Simulation summary

- MnCrO4 (space group P2/c): r²SCAN+U largest site-resolved magnetic moment 2.75 μB, net magnetization 0.94 T, magnitude of the spin polarisation P at the Fermi energy 100 %, energy by which FM order is favored over the best competing order 24 meV per magnetic atom; vs expt.: Mn0.5Cr0.5O2 (alloy, orthorhombically distorted rutile, CaCl2 type, Pnnm): saturation moment per atom = 0.107 μB
- GdCl2 (space group R3m): r²SCAN+rVV10 (remark: the magnetic order is undecided) largest site-resolved magnetic moment 7.30 μB, net magnetization 1.20 T, energy by which FM order is favored over the best competing order 0.0 meV per magnetic atom
- Li2NiF4 (space group Imma): r²SCAN+U largest site-resolved magnetic moment 1.74 μB, net magnetization 0.00 T, energy by which FM order is favored over the best competing order -1 meV per magnetic atom
- Li2Y2Co15 (space group R-3m): r²SCAN largest site-resolved magnetic moment 1.90 μB, net magnetization 1.18 T, magnitude of the spin polarisation P at the Fermi energy 58 %, energy by which FM order is favored over the best competing order 192.1 meV per magnetic atom
- Gd4O4Se3 (space group Amm2): PBE largest site-resolved magnetic moment 6.79 μB, net magnetization 0.00 T, energy by which FM order is favored over the best competing order -9 meV per magnetic atom
- Ba2CrNpO6 (space group Fm-3m): PBEsol largest site-resolved magnetic moment 2.13 μB, net magnetization 0.00 T, magnitude of the spin polarisation P at the Fermi energy 0.0 %, energy by which FM order is favored over the best competing order -28 meV per magnetic atom
- LiCrPO4 (space group P2_1/m): r²SCAN+U+rVV10 largest site-resolved magnetic moment 3.10 μB, net magnetization 0.00 T, energy by which FM order is favored over the best competing order -61 meV per magnetic atom
- Ca2MnPdSi (space group Cmcm): r²SCAN largest site-resolved magnetic moment 3.68 μB, net magnetization 0.00 T, magnitude of the spin polarisation P at the Fermi energy 0.0 %, energy by which FM order is favored over the best competing order -244 meV per magnetic atom